trigonal YTl₃As₂O₆ in No. 164; hybrid DFT (HSE06); calculated direct band gap 3.53 eV; calculated electronic band gap E_g with SOC included 3.22 eV; calculated smallest same-k valence-to-conduction gap with SOC 3.33 eV
monoclinic Mn₂Ca₁₁N₁₀ in No. 8; r2SCAN shifted to the HSE06 gap; calculated onset–gap separation (E_onset − E_gap) 0.00 eV; direct absorption edge (α = 10 μm⁻¹) 3.35 eV; optical absorption coefficient for vertical transitions at a wavelength of 589 nm 0.21 per μm; theoretical maximum power conversion efficiency of a 0.5 μm thick solar cell from direct absorption 23.8 %
orthorhombic Al₄CuLa₃ in No. 59; DFT (r2SCAN); nearest-neighbour bond length d(Cu–Al) 2.55 angstrom; nearest-neighbour bond length d(La–Cu) 2.94 angstrom
monoclinic C₉H₅Cl₂NO in No. 13; r2SCAN+rVV10; energy spacing of the two uppermost valence bands 0.00 eV
orthorhombic ZnAg₂Ba₆ in No. 71; DFT (r2SCAN); calculated band gap E_g 0.00 eV
TiSn(PO4)2 in P21/m; r2SCAN+rVV10; Pugh ratio (K/G) 2.13; longitudinal sound velocity 4.94 km/s; shear-wave speed c_s 2.65 km/s; average elastic wave velocity v_m 2.96 km/s; θ_Debye 374 K; theoretical minimum κ_L 1.0 W/m·K
AcNpO5 in Immm; r2SCAN shifted to the HSE06 gap; long-wavelength limit of the optical refractive index n_∞ 2.04; ε_∞ 4.18; refractive index n (λ = 589 nm) 2.12; double refraction at long wavelengths 0.019; birefringence Δn at 589 nm 0.055; Abbe no. 18
monoclinic SnMnMgLaO₆ in No. 7; r2SCAN+U; m_e* 2.50 m_0
orthorhombic PtV₁₂Ge₃ in No. 47; DFT (r2SCAN); net magnetic moment μ 0.00 μB per atom
LaRhIr2 in R-3m; DFT (r2SCAN); average QTAIM charge of La 1.55 e; average QTAIM charge of Rh -0.29 e; average QTAIM charge of Ir -0.63 e
monoclinic MnCa₂Br₆ in No. 12; r2SCAN+U+rVV10; net magnetic moment μ 0.00 μB per atom
monoclinic C₁₁H₈F₇N₂O₃PS in No. 7; r2SCAN+rVV10; DOS effective mass m_d* of the conduction band 13 m_0; effective density of states in the conduction band at 300 K 1.1e+21 cm^-3; energy distance from the lowest conduction band to the next 0.00 eV; DOS effective mass m*_DOS (holes) 29 m_0; valence band effective density of states N_v at 300 K 3.9e+21 cm^-3; energy spacing of the two uppermost valence bands 0.00 eV
orthorhombic Ga₅Pt₄La₂ in No. 69; DFT (r2SCAN); volume per atom 19.4 Å^3/atom
cubic AlCr₄Mo in No. 216; DFT (r2SCAN); zz component of the Mo electric-field-gradient tensor in its principal axis system 0.00 ×10²¹ V/m²; zz component of the Cr electric-field-gradient tensor in its principal axis system -3.90 ×10²¹ V/m²; η of the EFG at Cr 0.00; absolute value of the nuclear quadrupole coupling constant of chromium 14.1 MHz; position of the highest-frequency peak in the chromium NQR spectrum 7.07 MHz; zz component of the Al electric-field-gradient tensor in its principal axis system 0.00 ×10²¹ V/m²
monoclinic Pb₆Se₅S in No. 12; hybrid DFT (HSE06); calculated direct band gap 0.73 eV; calculated electronic band gap E_g with SOC included 0.17 eV; calculated smallest same-k valence-to-conduction gap with SOC 0.17 eV
Ba2InGa3Sn4 in P-4m2; DFT (r2SCAN); average QTAIM charge of Ba 1.29 e; average QTAIM charge of In -0.11 e; average QTAIM charge of Ga -0.22 e; average QTAIM charge of Sn -0.45 e
LaMg4Ir in Pmma; DFT (r2SCAN); occupation n_5d per La atom 2.7; centroid of the occupied La 5d PDOS (E_F = 0) -1.66 eV; occupation n_4f per La atom 0.2; centroid of the occupied La 4f PDOS (E_F = 0) -1.63 eV; occupation n_5d per Ir atom 8.6; centroid of the occupied Ir 5d PDOS (E_F = 0) -2.51 eV
trigonal Zr₃As₂P in No. 164; DFT (r2SCAN); average Bader volume of Zr 14.2 Å3; average Bader volume of As 26.1 Å3; average Bader volume of P 23.7 Å3
monoclinic TaRb₃Cl₂F₆ in No. 12; DFT (r2SCAN); m_e* 31.00 m_0
PtGe in P63/mmc; DFT (r2SCAN); elastic stiffness constant C11 210 GPa; elastic stiffness constant C12 152 GPa; elastic stiffness constant C13 109 GPa; elastic stiffness constant C33 363 GPa; elastic stiffness constant C44 57.5 GPa
orthorhombic Bi₂Co₂Hf₅ in No. 64; DFT (r2SCAN); nearest-neighbour bond length d(Hf–Co) 2.61 angstrom; nearest-neighbour bond length d(Hf–Bi) 3.09 angstrom
orthorhombic Tl₃RbCl₄ in No. 65; r2SCAN+rVV10; electron effective mass along the a axis 0.32 m_0; conduction-band effective mass along c 0.33 m_0; m_e* along b 1.1 m_0
monoclinic C₁₀H₈CoN₁₄ in No. 15; r2SCAN+rVV10; band gap pressure coefficient -47.0 meV/GPa; calculated band gap volume deformation potential 0.99 eV; calculated logarithmic volume derivative of the minimum direct bandgap 0.87 eV; d ln M/d ln V -0.02; bulk modulus of elasticity 21.0 GPa
cubic Mn₄Be₃Si₃O₁₂Se in No. 218; r2SCAN+U; energy separation to the next valence band of the same spin 0.00 eV
orthorhombic GaLa₃Si₂ in No. 62; DFT (r2SCAN); zz component of the Ga electric-field-gradient tensor in its principal axis system -4.07 ×10²¹ V/m²; η of the EFG at Ga 0.10; absolute value of the nuclear quadrupole coupling constant of gallium 16.8 MHz; position of the highest-frequency peak in the gallium NQR spectrum 8.43 MHz
tetragonal Cu₂Ba₃O₄F₂ in No. 139; DFT (r2SCAN); G 45.2 GPa; elastic modulus 117 GPa; negative ratio of transverse to axial strain 0.29; mass density 6.19 g/cm^3; bulk modulus of elasticity 93.1 GPa; elastic anisotropy index Aᵁ 0.57
monoclinic Pt₄Rh₂V in No. 12; DFT (r2SCAN); elastic stiffness constant C46 5.7 GPa
Tl3ScF6 in Fm-3m; GW (G₀W₀@r2SCAN); calculated direct band gap 5.85 eV; quasiparticle weight at the valence band maximum 0.80; Z(CBM) 0.85; calculated electronic band gap E_g with SOC included 5.17 eV; calculated smallest same-k valence-to-conduction gap with SOC 5.55 eV
CsTc(SO4)2 in P-3; DFT (r2SCAN); E_form -1.58 eV atom⁻¹
tetragonal Rh₂NbTa₅ in No. 115; DFT (r2SCAN); N(E_F) including spin-orbit coupling 0.41 per eV per atom; cohesive energy E_c including the spin-orbit interaction 7.16 eV atom⁻¹
tetragonal AlFe₃Si₂ in No. 123; DFT (r2SCAN); E_form -0.27 eV atom⁻¹
triclinic PuRbGeS₄ in No. 2; r2SCAN+rVV10; absolute value of the nuclear quadrupole coupling constant of germanium 14.5 MHz; position of the highest-frequency peak in the germanium NQR spectrum 2.38 MHz